Computed values

the (100) ordered PbS0.2Te0.8 surface [No. 12] (12.9 Å slab) was studied in HSE06 hybrid DFT, where its E_vac − E_CBM equals 3.82 eV.

Manganese at the molybdenum position in alpha-MoTe2 (1 of 8 replaced) was studied in r2SCAN+rVV10, where its total magnetic moment per cell equals 1 μ_B and its largest on-site spin moment equals 3.191 μ_B.

Gold at the indium position (4-fold site) in MgLa2Zn4In3 [No. 21] (1 of 9 replaced) was studied in r2SCAN+SOC, where its energy of substitution equals 0.01 eV.

Within DFT (PBEsol), Ca2Rh4NiB4 [Fmmm] is found to have a N(E) within ~0.4 eV of E_F of 0.189 states/eV per atom.